Calculated properties

CdTeMoO$_{6}$ (P$\bar{4}$2$_{1}$m), 2D slab, 2 layers thick / r2SCAN+D3(BJ) / ionisation energy: 8.29 eV
GeSi3 (C2), Sb substituting for Ge, 25% Sb / GFN1-xTB (tight binding) / D(E) averaged from about 0.4 eV below to about 0.4 eV above E$_{F}$: 0.277 states/eV per atom
In5GaTe4Se2, sheet / PBE0@PBE / calculated bandgap energy: 2.95 eV
NiAgCu4 (Cm) / EAM (force field) (remark: doubtful: it relaxed to a cell whose proportions differ from the given one's by over 8%) / compression modulus: 89 GPa
SrCuNiAs$_{2}$ (I$\bar{4}$m2) / PBEsol / volume: 17.7 Å³ per atom
boron arsenide (BAs) (P6$_{3}$/mmc), 2D slab, 1 monolayer / rev-vdW-DF2 / cleaving energy: 0.32 J m-2
silver(I) oxide (Ag$_{2}$O), slab model of the (111) surface, thickness ≈ 11 Å / PBEsol / electron affinity: 4.66 eV
ordered Ga$_{0.25}$Al$_{0.75}$P$_{0.25}$Sb$_{0.75}$(010) surface (Cm), 10.6 Å thick layer / HSE06 / electron affinity: 4.21 eV
4H-gold(0001) surface, 7.2 Å thick layer / PBE / D(E) averaged from about 0.2 eV below to about 0.2 eV above E$_{F}$: 0.305 states/eV per atom
tellurium (Te) (Pm$\bar{3}$m), (001) surface plane, 12.8 Å thick layer / LDA / work function Φ: 4.97 eV [experiment: Te (P3121): work function = 4.7 eV (contact potential)]
ordered Sc$_{0.25}$In$_{0.25}$Al$_{0.5}$N(11$\bar{2}$0) surface (P3m1), 5.0 Å thick layer / PBE / electron affinity: 3.47 eV
MgHgSe2 (P-4m2) / PBEsol (remark: doubtful) / static relative permittivity: 14.5
orthorhombic PtSi (Pnma), (010) surface, 5.5 Å film / PBEsol / work function Φ: 4.82 eV [experiment: PtSi (Pnma): work function = 4.97 eV]
monoclinic indium monoselenide, 2D slab, 1 monolayer / r²SCAN / calculated smallest direct gap: 2.414 eV [experiment: bulk InSe (layered): smallest direct gap = 1.42 eV (optical)]
RuNiGe2 (P4/mmm), (110) surface, 4.3 Å film / r²SCAN / work function Φ: 4.82 eV
6R-CaSi2 (R-3m), neutral Si vacancy (site 2 of 2), 24-atom cell / r²SCAN / D(E) averaged from about 0.4 eV below to about 0.4 eV above E$_{F}$: 0.229 states/eV per atom